Computed values

HSE06+D3 predicts that triclinic C₁₈H₂₂Al₂O₄Se₂ (space group P1̄, triclinic) has a calculated E_g of 4.85 eV. WC gives tetragonal CaGeTe₂ (space group P4/mmm, tetragonal) a hole conductivity effective mass (directional harmonic mean) of 0.129 m0. PBEsol predicts that La2Zr2O7 (space group Fd-3m) (+2.4% biaxial strain in the (111) plane) (remark: doubtful) has a hole conductivity effective mass (directional harmonic mean) of 0.841 m0. PBEsol gives tetragonal Hf₃Mo₂C₃N₂ (space group I4/mmm, tetragonal) a min. optical phonon freq. at Γ (imag. as negative) of 36.23 cm^-1. r²SCAN predicts that hexagonal Zn-Au-Ga compound ZnAu₂Ga (space group P6₃/mmc, hexagonal) (2.5 GPa) has a calculated E_g of 0.00 eV. PBEsol predicts that cubic ordered Si₀.₅Sn₀.₅ (space group Pm3̄m, cubic) has a D(E) averaged from about 0.2 eV below to about 0.2 eV above E_F of 0.534 states/eV per atom, an avg. Fermi velocity v_F of 13.65 10⁵ m/s and a total-energy difference E − E_P3m1 of 235.7 meV per atom. HSE06 predicts that monoclinic Mn-Fe-Co-Ni compound MnFeCo₃Ni₃ (space group C2/m, monoclinic) has a calculated E_g of 0.00 eV. PET-OMat-S (machine-learned potential) predicts that FeMnPtAu5 (space group Pmm2) has a min. optical phonon freq. at Γ (imag. as negative) of 43.25 cm^-1. HSE06 predicts that Li2MgI4 (space group Cmmm) has a formation enthalpy of -1.34 eV per atom. GLLB-SC gives a sheet of ordered W₀.₅Mo₀.₅O₃ (biaxially strained in plane by +0.8%) a hole conductivity effective mass (directional harmonic mean) of 1.377 m0. r²SCAN predicts that InGa6P4Sb3 (space group Cm) (+1.5% uniaxial strain along [010]) has a photon energy at which the absorption coefficient reaches 10 μm⁻¹ of 1.954 eV, a 589 nm reflectivity of 38.59 %, a n(589 nm) of 4.168, a n(193 nm) of 1.110 and an extinction coefficient at 193 nm of 2.592. PET-OMat-S (machine-learned potential) gives orthorhombic La₂AsSe (space group Fmmm, orthorhombic) a bulk modulus B_0 of 65 GPa. r²SCAN gives tetragonal Ba-Ag-Al compound BaAgAl₃ (space group I4mm, tetragonal) a bulk modulus B_0 of 57 GPa. r²SCAN gives orthorhombic Ta-Ag compound TaAg (space group Cmme, orthorhombic) a D_calc of 13.61 g/cc, a mean nearest-neighbour (NN) spacing of 2.819 Å, a lattice constant a of 3.552 Å, a lattice parameter b of 4.379 Å, a unit-cell parameter c of 9.061 Å and a mean bond length between the Ag site and its 12 nearest neighbours of 2.954 Å. r²SCAN+rVV10 predicts that hexagonal titanium ruthenium germanide (TiRu₆Ge₆) (space group P6/mmm, hexagonal) (remark: doubtful: it includes the strain energy of another functional's geometry) has a formation enthalpy of -0.15 eV per atom. SCAN predicts that rhombohedral Sr₂AgO₂Br (space group R3̄m, rhombohedral) has an optical transition energy (median) of 7.820 eV. rMS-RPBEl predicts that Sr3PtAl2InSi2 (space group Amm2) (remark: doubtful: it includes the strain energy of another functional's geometry) has a formation enthalpy of -0.46 eV per atom. r²SCAN gives tetragonal lithium strontium bismuth antimonide (Li₄Sr₄Bi₃Sb) (space group I4mm, tetragonal) (+1.5% axial strain in the [100] direction) a hole conductivity effective mass (directional harmonic mean) of 0.235 m0, an elastic strain energy of 1.175 meV per atom and an axial stress under uniaxial loading (tensile positive) of 0.848 GPa. HSE12 gives δ-Al₃Ni₂ a D(E) averaged from about 0.2 eV below to about 0.2 eV above E_F of 0.185 states/eV per atom. AM05 predicts that tetragonal Li₂SnGeSe₄ (space group I4̄2m, tetragonal) (remark: without LO-TO splitting) has a top zone-centre optical mode of 382 cm^-1. r²SCAN predicts that cubic strontium bismuth tantalum oxide (Sr₂BiTaO₆) (space group Fm3̄m, cubic) has an effective mass of electrons of 0.63 m0. r²SCAN gives cubic Ba-Y-Pt compound BaYPt₄ (space group F4̄3m, cubic) a D(E) averaged from about 0.2 eV below to about 0.2 eV above E_F of 0.689 states/eV per atom. MACE-MPA-0 (machine-learned potential) predicts that monoclinic Ba₂P₂O₇ (space group C2/m, monoclinic) has a min. optical phonon freq. at Γ (imag. as negative) of -44.10 cm^-1. r²SCAN gives rhombohedral hafnium chromium nitride (Hf₅Cr₂N₃) (space group R3̄m, rhombohedral) a net magnetization of 0.51 μB per atom.